DFT results

At the rev-vdW-DF2 level, Ru(C2H5)F4* → RuF4* + C2H5* on Al/Ru-terminated RuAl(110) (remark: this method missed its lab check; only an estimate, as no saddle converged) shows an activation barrier from the adsorbed reactant of 1.34 eV.

According to optB88-vdW//rev-vdW-DF2, the reaction Si3H8* → SiH3SiH2SiH2* + H* on Si-terminated IrSi(011) (axes b < a < c) precovered with 8.9 Cl per nm² (1.57 nm² cell) (remark: the same calculation in rev-vdW-DF2 missed its lab check on clean surfaces' barriers; the saddle has no imaginary mode on a rigid slab; DFT didn't follow the whole path) has an activation barrier from the adsorbed reactant of 0.39 eV and a reverse activation barrier from the separately adsorbed products of 1.30 eV.

At the r²SCAN+rVV10//rev-vdW-DF2 level, bond scission in CO2* yielding CO* + O* on Si-terminated HfSi(210) (axes chosen so that b < c < a) (remark: the same calculation in rev-vdW-DF2 missed its lab check) shows an activation barrier from the adsorbed reactant of 1.09 eV and an energy of the transition state relative to the gas-phase reactant of -0.42 eV.

According to r²SCAN+rVV10//rev-vdW-DF2, the reaction CH4* → CH3* + H* on Sc/Si-terminated ScSi(010) (axes c < a < b) (remark: the same calculation in rev-vdW-DF2 missed its lab check) has an activation barrier from the adsorbed reactant of 1.28 eV and an energy of the transition state relative to the gas-phase reactant of 0.98 eV.

According to rev-vdW-DF2, the reaction IrCp(CO)2* → Ir(cyclo[CCHCHCHCH])(CO)2* + H* on Ir(111) precovered with 5.0 O per nm² (1.61 nm² cell) (remark: this method missed its lab check on clean surfaces' barriers; an adsorbate's ring lies on the surface, and has nearly left its metal) has an activation barrier from the adsorbed reactant of 0.58 eV.

According to r²SCAN+rVV10//rev-vdW-DF2, the reaction Al(iPr-amd)Cl2* → AlCl2* + iPr-amd* on Al/Cu-terminated θ-CuAl2(101) (iPr-amd: N,N'-diisopropylacetamidinate) (remark: the same calculation in rev-vdW-DF2 missed its lab check) has an activation barrier from the adsorbed reactant of 1.06 eV and an energy of the transition state relative to the gas-phase reactant of -0.30 eV.

According to RPBE//rev-vdW-DF2, Rh(CH2CHCH2)(CO)2* → Rh(CH2CHCH)(CO)2* + H* on Rh(211) precovered with 1.9 CH2CHCH2/nm² (lateral cell area: 1.07 nm²) (remark: the layer rearranges into a higher form than its reference, and a lower one may exist) has an activation barrier from the adsorbed reactant of 0.42 eV.

According to optB88-vdW//rev-vdW-DF2, the reaction BH2OC(CH3)(CHC(CH3)(O))* → acac* + BH2* on Mo(321) (acac: acetylacetonate) (remark: the same calculation in rev-vdW-DF2 missed its lab check; a lower, chelated state may have been missed) has an activation barrier from the adsorbed reactant of 0.43 eV.

According to r²SCAN+rVV10//rev-vdW-DF2, the reaction Al(CH3)Cl2* → Al(CH3)Cl* + Cl* on Al/Co-terminated CoAl(110) precovered with 13.2 Al per nm² (0.91 nm² cell) (remark: the same calculation in rev-vdW-DF2 missed its lab check on clean surfaces' barriers; a bond is so stretched that an adsorbate may be little more than its pieces; the saddle has no imaginary mode on a rigid slab; the slab's lower magnetic state isn't used; a reactant or product has no intact minimum; further bonds break past the saddle) has an activation barrier from the adsorbed reactant of 0.28 eV.

According to r²SCAN+rVV10//rev-vdW-DF2, the reaction MoH2(Cp)* → MoH(Cp)* + H* on Si-terminated Mo5Si3(110) (remark: the same calculation in rev-vdW-DF2 missed its lab check) has an activation barrier from the adsorbed reactant of 0.03 eV.

According to rev-vdW-DF2, the reaction Ni(Me-amd)2* → Ni(CH3NC(CH3)NCH2)(Me-amd)* + H* on Ni/Si-terminated NiSi(111) precovered with 7.8 Ni per nm² (1.54 nm² cell, Me-amd: N,N'-dimethylacetamidinate) (remark: this method missed its lab check on clean surfaces' barriers; the surface itself rearranges) has an activation barrier from the adsorbed reactant of 0.74 eV, an energy of the transition state relative to the gas-phase reactant of -4.01 eV and an energy of the transition state less that on the clean surface, both relative to the gas of -0.54 eV.

At the rev-vdW-DF2 level, H elimination from adsorbed SiHOCH3 to adsorbed SiOCH3 on Si-terminated ZrSi2(021) (lattice axes c < a < b) (remark: this method missed its lab check; the barrier may be too low, as DFT didn't follow the whole path) shows an activation barrier from the adsorbed reactant of 0.27 eV.

According to r²SCAN+rVV10//rev-vdW-DF2, the reaction HfH(cyclo[CCHCHCHCH])(NH)Cl* → HfH(NH)Cl* + cyclo[CCHCHCHCH]* on Hf/N-terminated HfN(100) (remark: the same calculation in rev-vdW-DF2 missed its lab check; the saddle has no imaginary mode on a rigid slab; an earlier saddle may be higher) has an activation barrier from the adsorbed reactant of 1.11 eV.

At the r²SCAN+rVV10//rev-vdW-DF2 level, RuO4* dissociating into RuO3* and O* on Ru/Si-terminated RuSi (CsCl type) (110) precovered with 16.5 Ru per square nanometre (lateral cell area: 0.97 nm²) (remark: the same calculation in rev-vdW-DF2 missed its lab check on clean surfaces' barriers; the surface itself rearranges; may include the slab's own magnetism; it may split as it lands; the program warned about an electronic state) shows an activation barrier from the adsorbed reactant of 0.18 eV.

At the optB88-vdW//rev-vdW-DF2 level, the reaction Si2Cl6* → SiCl2SiCl3* + Cl* on Si-terminated C54-TiSi2(111) precovered with 5.1 I per nm² (1.36 nm² cell) (remark: the same calculation in rev-vdW-DF2 missed its lab check on clean surfaces' barriers; the layer rearranges into a higher form than its reference, and a lower one may exist; only an estimate, as no saddle converged) shows an activation barrier from the adsorbed reactant of 2.31 eV and an energy of the transition state relative to the gas-phase reactant of 1.63 eV.

At the optB88-vdW//rev-vdW-DF2 level, the reaction WOCl4* → WOCl3* + Cl* on Si-terminated tetragonal WSi2(112) precovered with 14.5 Si per nm² (1.24 nm² cell) (remark: the same calculation in rev-vdW-DF2 missed its lab check on clean surfaces' barriers; the surface itself rearranges; the layer rearranges into a lower form than its reference; the search may have missed a lower arrangement of the layer; the barrier may be too low, as DFT didn't follow the whole path) shows an activation barrier from the adsorbed reactant of 0.04 eV and a reverse activation barrier from the separately adsorbed products of 1.39 eV.

At the RPBE//rev-vdW-DF2 level, the reaction Al(N(CH3)2)(acac)* → Al(N(CH3)2)* + acac* on Al-terminated Ni2Al3(10-11) (acac: acetylacetonate) shows an activation barrier from the adsorbed reactant of 1.21 eV.

At the r²SCAN+rVV10//rev-vdW-DF2 level, the reaction Ni(EtCp)2* → Ni(EtCp)* + (EtCp)* on Al/Ni-terminated NiAl(110) precovered with 21.9 Ni per nm² (lateral cell area: 1.64 nm²) (remark: the same calculation in rev-vdW-DF2 missed its lab check on clean surfaces' barriers; may include the slab's own magnetism; the program warned about an electronic state; the path may rise further; only an estimate, as no saddle converged) shows an activation barrier from the adsorbed reactant of 0.87 eV and an energy of the transition state relative to the gas-phase reactant of -1.31 eV.

According to rev-vdW-DF2, *Ti(CH3)Cl3 → *Ti(CH3)Cl2 + *Cl on Al3Ti(110) (Al-terminated) (remark: this method missed its lab check) has an activation barrier from the adsorbed reactant of 0.56 eV and an energy of the transition state relative to the gas-phase reactant of -1.69 eV.

At the RPBE//rev-vdW-DF2 level, the reaction AlH2(iPr-amd)* → AlH2* + iPr-amd* on Al/Cu-terminated η2-CuAl(001) (axes b < c < a) (iPr-amd: N,N'-diisopropylacetamidinate) (remark: the barrier may be too low, as DFT didn't follow the whole path) shows an activation barrier from the adsorbed reactant of 0.97 eV and an energy of the transition state relative to the gas-phase reactant of 0.48 eV.

At the rev-vdW-DF2 level, the reaction AlH3(N(CH3)3)* → AlH3* + N(CH3)3* on Al-terminated γ-TiAl(110) precovered with 17.5 Al per nm² (lateral cell area: 1.37 nm²) (remark: this method missed its lab check on clean surfaces' barriers) shows an activation barrier from the adsorbed reactant of 0.90 eV, an energy of the transition state relative to the gas-phase reactant of -0.42 eV and an energy of the transition state less that on the clean surface, both relative to the gas of 0.47 eV.

At the r²SCAN+rVV10//rev-vdW-DF2 level, the reaction SiH3Cl* → SiH3* + Cl* on Si-terminated MnP-type RhSi(011) (axes b < a < c) precovered with 12.6 Si per nm² (1.58 nm² cell) (remark: the same calculation in rev-vdW-DF2 missed its lab check on clean surfaces' barriers; the search may have missed a lower arrangement of the layer) shows an activation barrier from the adsorbed reactant of 0.47 eV and an energy of the transition state relative to the gas-phase reactant of 0.10 eV.

According to RPBE//rev-vdW-DF2, bond cleavage in adsorbed SiIOH yielding SiOH* + I* on the Mo/Si termination of tetragonal MoSi2(110) (remark: the saddle has no imaginary mode on a rigid slab) has an activation barrier from the adsorbed reactant of 0.00 eV.

At the rev-vdW-DF2 level, the HCOOH* → CHOH* + O* step on the (0001) facet of Ru precovered with 1.3 hfac per nm² (1.59 nm² cell, hfac: hexafluoroacetylacetonate) (remark: this method missed its lab check on clean surfaces' barriers; an adsorbed state may be short-lived) shows an activation barrier from the adsorbed reactant of 0.93 eV.

At the optB88-vdW//rev-vdW-DF2 level, Ni(CH2CHCH2)2(a) → Ni(CH2CHCH2)(CH2CCH2)(a) + H(a) on Si-terminated NiSi2(111) predosed to a coverage of 7.8 Cl atoms/nm² (lateral cell area: 1.15 nm²) (remark: the same calculation in rev-vdW-DF2 missed its lab check on clean surfaces' barriers; it may split as it lands; the surface itself rearranges; the layer rearranges into a higher form than its reference, and a lower one may exist) shows an activation barrier from the adsorbed reactant of 2.58 eV.

According to optB88-vdW//rev-vdW-DF2, SiH3SiH2SiH2* → SiH3SiH2* + SiH2* on Si/Ti-terminated Ti5Si3(0001) (remark: the same calculation in rev-vdW-DF2 missed its lab check; the program warned about an electronic state; an adsorbate has partly split; only an estimate, as no saddle converged) has an activation barrier from the adsorbed reactant of 0.86 eV.

According to rev-vdW-DF2, Co(CH2CHCH2)(CO)3* → Co(CO)3* + CH2CHCH2* on N(CH3)2-precovered (2.6 nm⁻²) Co/Si-terminated CoSi(100) (lateral cell area: 1.56 nm²) (remark: this method missed its lab check on clean surfaces' barriers; an adsorbed state may be short-lived; the path may rise further; only an estimate, as no saddle converged; further bonds break past the saddle) has an activation barrier from the adsorbed reactant of 0.55 eV.

According to rev-vdW-DF2, the reaction Ta(CH3)3Cl2* → Ta(CH3)3Cl* + Cl* on Al-terminated Al3Ta(110) precovered with 7.2 CH3 per nm² (lateral cell area: 1.4 nm²) (remark: this method missed its lab check on clean surfaces' barriers; the layer has a lower arrangement that the search missed; only an estimate, as no saddle converged) has an activation barrier from the adsorbed reactant of 1.68 eV and an energy of the transition state relative to the gas-phase reactant of 1.32 eV.

At the r²SCAN+rVV10//rev-vdW-DF2 level, the reaction SiHCl3* → SiCl3* + H* on Si-terminated TaSi2(10-12) precovered with 7.9 CH3 per nm² (lateral cell area: 1.53 nm²) (remark: the same calculation in rev-vdW-DF2 missed its lab check on clean surfaces' barriers; the surface itself rearranges; the layer has a lower arrangement that the search missed; the barrier may be too low, as DFT didn't follow the whole path) shows an activation barrier from the adsorbed reactant of 1.20 eV.